Simulation summary

trigonal Al<sub>3</sub>GaN<sub>4</sub> (#156) by DFT-PBE (remark: doubtful: it includes the strain energy of another functional's geometry) → formation enthalpy -1.14 eV per atom
Cd2MgSe3 (I-4m2), (100) surface, 10.7 Å film by PBE+D3(BJ) (remark: doubtful: it includes the strain energy of another functional's geometry) → specific surface energy 0.52 J/m2